Simulation summary

cubic LiCu2Al (Fm-3m) by isotropic Eliashberg theory in PBEsol -> superconducting temperature by isotropic Eliashberg theory 0.0 K
orthorhombic NaNiP3 (Cmmm), non-spin-polarized by r²SCAN -> formation energy -0.27 eV per atom
CsCu3S2 (P-3m1) by r²SCAN -> formation energy -0.62 eV per atom
hexagonal LiZnSi (P63/mmc) by r²SCAN -> volume 15.2 Å³ per atom